HSE06 run on GdIr₂Si₂ (I4/mmm, #139) (remark: not the ground state) finished: theoretical bandgap = 0.00 eV
r2SCAN run on orthorhombic calcium zirconium trioxide finished: hole conductivity effective mass (directional harmonic mean) = 0.900 m₀, median of the energy distribution of optical transitions = 8.759 eV
PBEsol run on ScZr2InN (P4/mmm), neutral O interstitial, 30-atom cell, from the pure elements finished: E_form = -3.93 eV
HSE06 run on CuHgF₅ (C2/m, #12), point defect Al_Hg, 1 out of 4 (remark: doubtful) finished: theoretical largest eigenvalue gap in the neighborhood of the Fermi level = 1.973 eV
PBEsol run on LiTi3O6 (R3) finished: electronic density of states near the Fermi level (within about 0.4 eV) = 0.448 states/eV per atom, DOS spin polarization near EF = 26.86 %, highest spin magnetic moment among all atomic sites = 0.286 μ_B
PET-OMat-S (machine-learned potential) run on Pt₃Ni₃Ge₄ (Amm2, #38), point defect Va_Ge⁰ (next to 4 Ni and 4 Pt), 30-atom cell, μi = μi(pure element) finished: E_form = 1.71 eV
PBEsol run on Mg₂TaPd₉ (P4/mmm, #123), point defect Va_Pd⁰ (site 4 of 4), 24-site supercell finished: electronic density of states near the Fermi level (within about 0.4 eV) = 0.672 states/eV per atom
r2SCAN run on FeIn2S4 (I-42m), (101) surface, 9.9 Å film finished: CBM depth below vacuum = 4.92 eV